Crystal, Space group, System, Functional, R at 589 nm [%], Index of refraction at 589 nm, Extinction coefficient at 589 nm, Index of refraction at 193 nm, Extinction coefficient at 193 nm
AuAg2SnBi, P3m1, on the lattice of AuIn2SnBi, DFT (r2SCAN), 75.00, 1.594, 4.333, 0.698, 1.485